DFT results

scandium–lead neutral-atom pair in isolation, lowest state found, a positive value means Pb is the positive end of the dipole by scalar-relativistic r²SCAN → dipole moment (0.7 Å apart) -2.62 D, dipole moment (0.8 Å apart) -2.62 D, dipole moment (0.9 Å apart) -2.84 D, dipole moment (1 Å apart) -3.48 D, dipole moment (1.1 Å apart) -4.20 D, dipole moment (1.2 Å apart) -6.75 D
solid Al2(C8H15N2)2(Et)4 (C8H15N2 has SMILES CCC(C)N=C1CCC[N-]1), molecular crystal, space group P21/c, Z = 2 in the primitive cell by rev-vdW-DF2 → density 1.136 g/cm³, lattice constant along the unique axis 19.321 Å
amorphous InGaZnO4 of low density (5.24 g/cm³), O atom (bonded to 1 In and 2 Ga; 2.76 Å from the defect) at an O vacancy (charge 0; the missing O was bonded to 1 Ga and 2 Zn; nearest metals Zn at 1.4 Å, Zn at 1.6 Å, Ga at 1.6 Å, Zn at 3.5 Å and Ga at 3.6 Å) by r2SCAN (remark: not checked against measurements; a learned potential made the glass; with the core hole its sign may differ) → initial-state O 1s binding-energy shift (relative to its element's mean in the defect-free film) -0.61 eV, initial-state O 1s binding-energy shift (relative to the same atom without the defect) -0.03 eV
Ag in place of one Si atom in the top plane of the Ru/Si-terminated CsCl-type RuSi(110) surface by rev-vdW-DF2 (remark: this method missed its lab check on pure metals) → substitution energy (Ag taken from solid Ag, Si returned to solid Si) 1.42 eV, segregation energy (from the like site 4.2 Å deep, negative if this site is favored) -1.42 eV
dissociation step Al(L)Cl* → Al(L)* + Cl* (L = N,N'-dimethylacetamidinate) on the Al/Sc-terminated Al₃Sc(111) slab, Me-amd: N,N'-dimethylacetamidinate by RPBE//rev-vdW-DF2 (remark: this method puts whole depositions too far uphill) → reaction energy (each species adsorbed separately) 0.32 eV
monoclinic hafnium oxide (space group P2₁/c), Ta substituting for Hf, net magnetization 0 μB (q = +1), 1 μB (q = 0) by HISS (remark: the host also self-traps holes; such values missed their lab check) → vertical emission energy if radiative (hole capture at charge 0) 4.10 eV, vertical photoionization energy (hole release from charge +1) 6.02 eV
Ta(HN(CH3)2)(N(CH3)2)4(NH) adsorbed on N-terminated ε-TaN(10-11) by rev-vdW-DF2 → net Bader charge on the adsorbate -0.57 e, work function change on adsorption (one adsorbate per 1.96 nm²) -1.36 eV, highest harmonic wavenumber of the adsorbate 3370 cm-1
amorphous 5:1:6 indium-gallium-zinc oxide, O atom (bonded to 3 In and 1 Zn at 1.96 to 2.54 Å), pristine structure from quench run 2 by r2SCAN (remark: such values missed their lab check; a learned potential made the glass) → quadrupole coupling C_Q of ¹⁷O -2.74 MHz, field-gradient asymmetry η 0.84
gaseous SiH3I, name: iodosilane by CCSD(T)//ωB97X-D3(BJ) → vertical ionization energy 9.77 eV, adiabatic ionization energy 9.49 eV
wurtzite AlN (space group P63mc), P on N's site next to a vacancy of N, in the lowest form on its migration path by HSE06 (remark: a rival form or path lies close; not checked against measurements) → lowest principal value of the elastic dipole (positive if it expands the crystal) (charge +1, Fermi level at the valence band top) 15.4 eV, middle principal value of the elastic dipole (positive if it expands the crystal) (charge +1, Fermi level at the valence band top) 15.9 eV, highest principal value of the elastic dipole (positive if it expands the crystal) (charge +1, Fermi level at the valence band top) 22.1 eV
O(2×1)/Mo(110) with threefold-hollow adsorption at θ_O = 0.5, Cl atom (in Cl2Ti; bonded to Ti, and to Mo of the surface) of reacted TiCl4 (split into Cl2Ti (on Mo and O) and 2 × Cl (on Mo)), surface concentration Γ = 0.89 nm⁻² by RPBE ΔSCF on r²SCAN+rVV10 geometries (remark: its lab check passed, but had no case like this; other products may be lower) → core-level Cl 2p3/2 binding energy (from the Fermi level, calibrated to one measured line) 199.01 eV
H interstitial defect in amorphous In₂O₃, independent structural model 6 with 180 atoms by HSE06 (remark: a learned potential made the glass; not checked against measurements; the RPA puts such levels lower in energy) → transition level below conduction band (+1/-1, between each charge's most stable site, counting only the hydride at -1) -1.28 eV, transition level below conduction band (+1/-1, between each charge's most stable site) -1.10 eV
B-substituted wurtzite AlN (16.7% cation-site substitution), (0001) growth plane, -1% biaxial strain, one quasi-random Al₄₀B₈N₄₈ simulation cell, free of domain walls by LDA (remark: not checked against measurements; functionals disagree widely) → piezoelectric constant e33 1.16 C/m²
non-crystalline SrTiO₃, reaction Ti-O + H2O → Ti-OH + H-O of one molecule with one Ti-O bond, breaking one 1.96 Å bond picked to give a low-energy product, where the target Ti has 5 bonds to O and the outgoing O has 2 to Ti and 1 to Sr, the breaking one meeting the others at 103° and 121° by r²SCAN+rVV10 (remark: this method missed its lab check on reaction energies; a learned potential made the glass; other bonds change too; the search is unsure in glasses with a metal; the attacked bond doesn't fully break) → free energy of reaction (each gas at 1 bar, 25 °C) -0.83 eV, free energy of reaction (each gas at 1 bar, 400 °C) -0.18 eV, free energy of reaction (each gas at 1 bar, 900 °C) 0.65 eV
amorphous In-Ga-Zn oxide (In:Ga:Zn = 4:2:3), O atom (bonded to 4 In; to 3 In without the defect; 2.69 Å from the defect) at an O vacancy holding one H (charge -1; as H on metal; the missing O was bonded to 3 In; nearest metals In at 1.7 Å, In at 2.1 Å, In at 2.3 Å, Ga at 3.0 Å and Zn at 3.1 Å) by LAK on r²SCAN geometries (remark: such values missed their lab check; a learned potential made the glass; it may ionize in a larger cell; metals trap two of the electrons, and in HSE06 such forms are almost never as stable as charge +1) → quadrupole coupling C_Q of ¹⁷O -1.82 MHz
HfO₂/SiO₂ gate stack on Si₀.₇₅Ge₀.₂₅(001) biaxially strained to Si, O atom (bonded to 3 Hf at 2.08 to 2.16 Å; 4.3 Å into the amorphous HfO2 from the SiO2/HfO2 interface nearest the channel's upper face) in a stack by PBEsol ΔSCF on HSE06 geometries (remark: atoms' shifts narrowly missed their lab check; one small model of the interface; the alloy is an ordered stand-in; a final state kept from drawing electrons into an empty level; includes this model's interface dipole) → core-level O 1s binding-energy shift (relative to the mean line inside the amorphous SiO2 on the channel's upper face) -1.58 eV, initial-state part of the O 1s shift (relative to the mean line inside the amorphous SiO2 on the channel's upper face) -0.24 eV, final-state (screening) part of the O 1s shift (relative to the mean line inside the amorphous SiO2 on the channel's upper face) -1.34 eV
clean Ru(0001), C atom (bonded to H, 2 C and Ru; one of 5 alike) of intact adsorbed RuCpEt(CO)2, surface concentration Γ = 0.99 nm⁻² by PBEsol ΔSCF on r²SCAN+rVV10 geometries (remark: not checked against measurements; at best metastable, as a reacted form is lower) → core-level C 1s binding-energy shift (relative to C bonded to H, 2 C and Ru in gaseous RuCpEt(CO)2, after adding the adsorbate-free surface's work function) -1.12 eV
amorphous 2:1:1 indium-gallium-zinc oxide, In atom (bonded to 5 O; 3.80 Å from the defect) at interstitial H (charge +1; as a hydroxyl; nearest metals In at 2.6 Å, In at 2.8 Å, Ga at 2.8 Å, In at 2.9 Å and Ga at 3.1 Å) by HSE06 on r²SCAN geometries (remark: such values missed their lab check, which had only other elements; a learned potential made the glass) → quadrupole coupling C_Q of ¹¹⁵In 297 MHz
(In, Gd)-codoped w-AlN with In on 4.17% and Gd on 4.17% of cation sites, stress-free, Al₄₄In₂Gd₂N₄₈ SQS supercell, one configuration by r2SCAN (remark: the same calculation in r2SCAN+rVV10 missed its lab check) → optical permittivity perpendicular to c 4.44, optical permittivity along c 4.61
an adatom of Sb on free-standing monolayer phosphorene by rev-vdW-DF2 (remark: not checked against measurements) → formation energy when neutral (from solid Sb) 1.69 eV
diamond cubic Si (space group Fd-3m), interstitial B, in its lowest form at each charge by r2SCAN → transition level above valence band (+1/-1) 0.63 eV, pressure coefficient of the transition level's height above the valence band (+1/-1) 13 meV/GPa, pressure coefficient of the transition level's depth below the conduction band (+1/-1) -31 meV/GPa
TiN(111) + 1 ML O (next-layer N sites) + 1/3 ML H (on O), reaction RuCp2 → C10H9Ru* + H* (by C-H scission; RuCp2 = bis(cyclopentadienyl)ruthenium), A = 0.93 nm² per cell by RPBE//r²SCAN+rVV10 (remark: not checked against measurements) → reaction energy (from the separated reactants to the adsorbed products) 2.58 eV
amorphous TiO2 with 4.1 OH per nm², reaction MoCl5 → MoCl4* + Cl* at a full inhibitor layer of butanethiol (bound by BuSH + OH* → C4H9S* + H2O; 2.7 per nm²), less one molecule per cell,, 1.46 nm² cell, gas at 10 Pa by transition-state theory on rev-vdW-DF2//r²SCAN+rVV10 (remark: not checked against measurements; from a constrained structure, not a true saddle; one patch of a glass that a learned potential made; the product can fall back, so it assumes a further step that takes 1 s; the top may be a constrained point on the way into the layer; with estimated vibrations) → log10 of the net rate per site in s⁻¹, ignoring competing reactions (250 °C) -3.1, log10 of the net rate per site in s⁻¹, ignoring competing reactions (400 °C) -5.1, log10 of the net rate per site in s⁻¹, ignoring competing reactions (550 °C) -6.7
gas-phase dissociation Ru(PhEt)(C4H6) → Ru(PhEt) + 1,3-C4H6, PhEt: ethylbenzene, ligand: butadiene by PBE0-D3(BJ)//ωB97X-D3(BJ) (remark: not checked against measurements) → bond dissociation energy at 0 K 3.55 eV
Ba-substituted m-phase HfO₂ (P21/c) with a Ba cation fraction of 9.38% and a compensating O-vacancy fraction of 4.69%, stress-free, Hf₂₉Ba₃O₆₁ SQS supercell, one configuration by r2SCAN → mean static permittivity (at fixed strain) 19.0, lowest principal static permittivity (at fixed strain) 16.0, middle principal static permittivity (at fixed strain) 19.7, highest principal static permittivity (at fixed strain) 21.4
borosilicate glass with four B to 15 Si (modelled as Si30B8O72), reaction Si-O + HF → Si-F + H-O of one molecule with one Si-O bond, at one 1.63 Å bond picked for a low product, with the attacked Si bonded to 4 O, and the leaving O to 1 B and 1 Si at an angle of 137° to the bond by r²SCAN on r²SCAN+rVV10 geometries (remark: not checked against measurements; the glass is a bond-switching model) → energy of the molecule beside the bond before it reacts (relative to the free gas and the empty glass) -0.15 eV
wurtzite BeO with Zn on 4.17% of the cation sites, stress-free, one quasi-random Be46Zn2O48 cell by r²SCAN+rVV10 (remark: not checked against measurements) → lattice constant a 2.710 Å, lattice constant c 4.403 Å
magnesium oxide (MgO), P substituting for O, charge 0, spin 1/2, about D3d symmetry, nucleus: P with 6 Mg at 2.31 Å, part of the defect and with the most spin by DD-PBE0 on HSE06 geometries (remark: the isotropic part lacks core polarization) → isotropic ³¹P hyperfine coupling a -4.62 MHz, axial ³¹P hyperfine coupling b (A∥ = a + 2b) 259 MHz
a-InGaO (In:Ga = 1:1), O atom (bonded to 3 Ga; 3.64 Å from the defect) at interstitial H (charge -1; as a hydroxyl; nearest metals Ga at 2.4 Å, Ga at 2.4 Å, Ga at 2.6 Å, In at 2.9 Å and In at 3.1 Å) by LAK on r²SCAN geometries (remark: such values missed their lab check; a learned potential made the glass; it may ionize in a larger cell; metals trap two of the electrons, and in HSE06 such forms are almost never as stable as charge +1; includes a lasting rearrangement of the glass) → quadrupole coupling C_Q of ¹⁷O 5.74 MHz
cubic rhodium (Rh) (space group Fm3̄m), V substituting for Rh at the (111) coherent twin boundary by PBEsol on r²SCAN geometries (remark: not checked against measurements) → segregation energy (on the site nearest the fault plane, negative if bound) -0.074 eV, segregation energy (on the lowest site near the fault, negative if bound) -0.095 eV
a-Ta₂O₅ with a surface OH coverage of 4.7 per nm², reaction [C6H5N]H* + Ru(EtCp)2 → [C6H5N]Ru(EtCp)* + EtCpH (Ru(EtCp)2 = bis(ethylcyclopentadienyl)ruthenium) at a full inhibitor layer of aniline (bound by aniline + OH* → C6H6N* + H2O; 3.9 per nm²), A = 1.27 nm² per cell by r²SCAN+rVV10 (remark: not checked against measurements; a higher saddle may lie on the way; a spectator ligand has slipped on or left its metal; an unconfirmed saddle; one patch of a glass that a learned potential made; the slab has a lower form) → transition-state energy (relative to the separated reactants) 3.09 eV, activation barrier (from the adsorbed state) 3.80 eV
gaseous AsCl2, name: arsenic dichloride by binary-encounter-Bethe (BEB) theory on Hartree-Fock orbitals with an ωB97M-V threshold (remark: not checked against measurements) → total electron-impact ionization cross section at 70 eV 9.82 Å², total electron-impact ionization cross section at 100 eV 9.29 Å², total electron-impact ionization cross section at 200 eV 7.05 Å², total electron-impact ionization cross section at 500 eV 3.98 Å², total electron-impact ionization cross section at 1000 eV 2.37 Å²